Calculated properties

| compound | space group | theory | remark | result |
|---|---|---|---|---|
| Ca2InPN4(310) surface | I-4 | r2SCAN | - | ionization energy 2.78 eV |
| SrCuSn3(131) surface | Cmmm | RPBE | - | DFT-RPBE adsorption energy Ead of molecularly adsorbed NH3 -0.57 eV |
| Y3Ni(110) surface | Pnma | r2SCAN | - | electron work function 3.30 eV |
| DySbTe3 | R3m | HSE06+D3 | 4f levels left out | computed bandgap energy 0.78 eV |